| crystal | system | theory | remark | in-plane IR intensity per cell (x + y) [km/mol] |
|---|---|---|---|---|
| α-cristobalite SiO2(101) with 4.9 single silanols per nm² | band of the skeletal bend at CH bonded to two C and Hf (mixed with the bend of CH bonded to two C and Hf; the higher in wavenumber of 2 such; 3 modes per cell) at the reacting site after the step O-Hf(C5H5)2Cl* + H2O → O-Hf(C5H5)2(OH)* + HCl (earlier: HfCp2Cl2 binds at O-H and loses Cl as HCl), 1.6 nm² cell | DFT (PBEsol) | not checked against measurements; another conformer than in r2SCAN+rVV10; the product may have lower forms; rough, from few k-points | 4.2 |
| (2×1)-reconstructed Si(100) surface with each dimer atom capped by a single H | band of the antisymmetric deformation of CH3 bonded to O (6 modes per cell) at the reacting site after the step Si-H* + Hf(OMe)4 → Si-Hf(OMe)3* + MeOH, cell area 1.2 nm² | DFT (PBEsol) | not checked against measurements; the product may have lower forms; rough, from few k-points | 29 |
| β-Si3N4(0001) with 6.0 NH2 and 6.0 NH per nm² | band of the rock of NH2 bonded to Si (2 modes per cell) at the reacting site after the step N-H* + Si(nPr)(OMe)3 → N-Si(nPr)(OMe)2* + MeOH, 1.5 nm² cell | DFT (PBEsol) | not checked against measurements; the product may have lower forms; rough, from few k-points | 230 |